Computed values

crystal, space group, case, method, remark, result, measured
ScGaS₂, R-3m, -, HSE06+D3, -, computed lowest direct bandgap 1.54 eV; D_calc 3.71 g/cc; energy relative to competing phases 131 meV per atom, -
RbPd5Pb3, P4/mmm, "(001) surface, another cut", r²SCAN, -, specific surface energy 0.47 J/m^2, -
rhombohedral lead(II) zirconate, R3c, -, r²SCAN, -, net magnetization 0.00 μB per atom, -
HgAl₂O(BO₃)₂, R32, -, r²SCAN+rVV10, -, D_calc 4.13 g/cc; energy relative to competing phases 82 meV per atom; crystal binding energy relative to isolated atoms 5.90 eV/atom, -
(0 0 1)-oriented ThScSb surface, I4/mmm, -, RPBE, -, RPBE molecular adsorption energy of N₂ -1.05 eV, -
Zr₃Cu₄Si₄, Immm, -, r²SCAN, -, V/N 14.9 Å3/atom, -
Er₂Co₂Tl, Cmmm, -, r²SCAN, 4f moments left out, net magnetization 0.00 μB per atom, -
Li₂TeO₄ (lithium tellurate), P2₁/c, -, r²SCAN, -, net magnetization 0.00 μB per atom, -
"SiO2: α-quartz with 1 N, 2 Na and 2 H added, and 1 O removed, in charge state +1, structure f29315", -, -, our DFT code (PBEsol), -, net change in energy since the start -0.28 eV, -
full-Heusler Rh₂FeSn, Fm-3m, -, r²SCAN, -, D_calc 10.52 g/cc; energy relative to competing phases 53 meV per atom; crystal binding energy relative to isolated atoms 5.03 eV/atom; density of states at the Fermi energy 0.52 per eV per atom, -
ceria (ceric oxide), Fm-3m, -, r²SCAN, -, D_calc 7.11 g/cc; crystal binding energy relative to isolated atoms 6.94 eV/atom, density 7.3 g/cm³ (approximate)
Rh₃Au/Re/Ir(111) slab strained by −1.5% and held at 110 °C, -, -, RPBE harmonic vibrations, -, metal–CO stretching frequency for on-top CO 446 cm⁻¹; ν_C–O (on-top CO) 2022 cm⁻¹, -
WS₂ doped to 10^20.34 cm⁻³ with niobium and grown at 650 °C with the anion chemical potential a fraction 0.3 of the way from the anion-poor to the anion-rich limit, -, -, VASP (PBEsol with hybrid band edges), -, common logarithm of the number of holes per cubic centimeter 19.58; supersaturation of the dopant 0.237 eV, -
AuCu (B2) at Cu richness 0, -, -, GGA-PBE, -, spread of work function values 76 meV; mean surface stress τ -0.224 N/m, -
"Al₃InAsP₃ (1.5 µm, 1e15 cm⁻³ doping)", -, -, VASP (PBE), -, breakdown voltage VB 81.2 V; electron drift velocity vn at electrical breakdown 0.667 10⁷ cm/s, -
(1 0 0)-oriented ferroelectric sodium nitrite surface, -, -, r²SCAN+rVV10, -, specific surface energy 0.34 J/m^2, -
Cd₄GeSe₆, Cc, -, r²SCAN+rVV10, -, computed band gap Eg 1.18 eV, "band gap 1.77 eV (single crystal, direct, photocurrent quantum yield spectra)"
Cs2SnCl4, Aea2, -, "the study of doping limits (r²SCAN+rVV10, against HSE06's band edges)", -, "EF − EV at the p-type doping limit 0.76 eV; EC − EF at the n-type doping limit 1.34 eV; higher of the two doping limits, each measured into the gap from its band edge 1.34 eV", -
Pb₂Cd₃Cl₂F₈, I4/mmm, -, r²SCAN+rVV10, -, V/N 15.7 Å3/atom, -
(0 0 1)-oriented SmNiGe surface, P4/nmm, without spin polarization, r²SCAN, -, specific surface energy 0.64 J/m^2, -
CePa₃, Pm-3m, -, GGA-PBE, -, net magnetization 0.00 μB per atom, -
MgO (magnesium monoxide), P6₃/mmc, (10-10)-oriented surface, r²SCAN, -, ionization potential 3.60 eV, MgO (Fm-3m): ionisation energy 6.7 eV (MIES)
"Si: silicon with 3 Si removed, in charge state −2, structure 9f13fd", -, -, our DFT code (PBEsol), -, net change in energy since the start -1.70 eV, -
"zinc-doped GaSb with a dopant concentration of 10^20.27 cm⁻³, annealed at 450 °C after growth at 700 °C, an anion share of 0.7 and a hydrogen partial pressure of 10^−1 bar", -, -, our DFT code (r²SCAN), -, common logarithm of the number of holes per cubic centimeter 20.27; log10 of the number of compensating elementary charges per cm³ 15.24; log₁₀(solubility/cm⁻³) 20.81; supersaturation of the dopant -0.439 eV, -